Computed values

Lu2S3 [Fddd, No. 70], on the lattice of Y2S3
functional: PBEsol
wavenumber of the lowest-lying optical phonon at the Brillouin zone centre (negative if imaginary): 41.17 cm^-1
ε∞ (isotropic average): 6.194
zero-frequency electronic refractive index (directional average): 2.489

Ti4IrAg [P4/mmm, No. 123], at 8 GPa
functional: HSE06
wavenumber of the lowest-lying optical phonon at the Brillouin zone centre (negative if imaginary): 96.00 cm^-1

Ba3SrNb2O9 [P-3m1, No. 164], +3% uniaxial strain along [11-20], other dimensions held
functional: r2SCAN
wavenumber of the lowest-lying optical phonon at the Brillouin zone centre (negative if imaginary): -103.6 cm^-1
ε∞ (isotropic average): 4.179
zero-frequency electronic refractive index (directional average): 2.044

rock-salt GaN [Fm-3m], +2% uniaxial strain along [001]
functional: PBEsol
wavenumber of the lowest-lying optical phonon at the Brillouin zone centre (negative if imaginary): 107.8 cm^-1
κL (⊥ c, 300 K): 7.289 W/(m·K)
experimental value: GaN (P63mc): thermal conductivity 2 W/(cm K) (single crystal, 1e+18 carriers per cm³, in the basal plane, 298 K, n-type, laser flash)